Calculated properties

1. trigonal Pt3TeSSe4 in P3m1, neutral S vacancy (V_S), 36-atom host supercell: r2SCAN+D3(BJ) density of states within about 0.4 eV of the Fermi level 0.244 states/eV per atom
2. tetragonal LaIr2Ge2 in P4/nmm, neutral Ge vacancy (V_Ge) (4-fold site), pure-element reservoirs, 30-atom supercell: HSE06 (remark: doubtful: it includes the strain energy of another functional's geometry) formation energy 2.4 eV
3. orthorhombic BaInAs(001) in Pnma, slab thickness = 9.5 Å: r2SCAN+SOC work function 3.5 eV
4. tetragonal Y2PdAg(110) in P4/mmm, slab thickness = 19.8 Å: r2SCAN+rVV10 (remark: doubtful) density of states within about 0.2 eV of the Fermi level 0.667 states/eV per atom
5. cubic PdIn in Pm-3m, Ti replacing In (Ti_In), 6.25% Ti doping: PBEsol density of states within about 0.4 eV of the Fermi level 0.456 states/eV per atom
6. Cu2MnSiS4 in I-42m, neutral Mn vacancy, 32-atom cell, from the pure elements: PET-OMat-S (machine-learned potential) formation energy 1.5 eV
7. tetragonal Nb2MoZn(110) in P4/mmm, slab thickness = 11.5 Å: PBEsol surface energy 2.4 J/m2
8. rhombohedral In5NP4 in R3m: PBEsol (remark: without LO-TO splitting) highest zone-center phonon 494 cm-1
9. orthorhombic CaSeO4 (calcium selenate) in Cmce, N replacing O (N_O) (site 1 of 3), 1 out of 16: PBEsol substitution energy 4.8 eV
10. ZrGeO4 in I41/a: HSE06 calculated smallest direct gap 5.994 eV
11. orthorhombic Sr4MoVO8 in Cmmm, neutral Sr vacancy (Vac_Sr) (site 2 of 2), 28-atom host supercell: HSE06 density of states within about 0.4 eV of the Fermi level 0.041 states/eV per atom, largest spin moment on one atom 1.409 μB
12. Au9In3BiSb2 in R3: SevenNet-l3i5 (machine-learned potential) volume 23 Å³/atom
13. La2ZrScBiSb in Imm2: PET-OMat-S (machine-learned potential) shear modulus (Hill average) 26.54 GPa, Young's modulus (Hill average) 69.45 GPa, energy of mixing from La2Sc2BiSb and La2Zr2BiSb in the I4mm structure 22.55 meV/atom, Poisson's ratio (Hill average) 0.308, longitudinal speed of sound in a polycrystal 3.686 km/s, transverse speed of sound in a polycrystal 1.940 km/s
14. HfTiVSe6, sheet: HSE06 work function 6.2 eV
15. monoclinic HfTa3V4C8 in Pm, Nb replacing vanadium (Nb_V) (site 2 of 4), 1 out of 8: r2SCAN (remark: doubtful: two programs disagree under PBEsol) substitution energy -0.3 eV
16. trigonal V2Mo3Cr4(10-10) in P-3m1, slab thickness = 10.9 Å: PET-OMat-S (machine-learned potential) surface energy 3.1 J/m2